TiI3 adsorbed on Si/Ti-terminated Ti5Si3(0001) by rev-vdW-DF2 -> shortest bond from adsorbate Ti to surface Ti 2.63 Å, shortest Ti–Si bond length between adsorbate and surface 2.74 Å, shortest I–Ti bond length between adsorbate and surface 2.78 Å, adsorbate Ti–I bond length 2.83 Å
NaTl-type AlLi by PBEsol + Boltzmann transport (remark: the same calculation in r2SCAN missed its lab check) -> phonon-limited electrical resistivity at 295 K 33.7 μΩ·cm, phonon-limited electrical resistivity at 373 K 42.6 μΩ·cm, phonon-limited electrical resistivity at 673 K 64.7 μΩ·cm
bare Si0.5Ge0.5(100), with buckled dimers (p(2×2)), O atom (bonded to C, and to Si of the surface) of intact adsorbed hexafluoroacetylacetone (enol), coverage 0.82 per nm² by PBEsol ΔSCF on r²SCAN+rVV10 geometries (remark: not checked against measurements; one random arrangement of the alloy) -> core-level O 1s binding-energy shift (relative to O bonded to C in gaseous Hhfac) -1.62 eV
gas-phase reaction BCl2(SH) → BCl2 + SH by CCSD(T)//PBE0-D3(BJ) (remark: not checked against measurements) -> bond dissociation enthalpy at 298 K 432.9 kJ/mol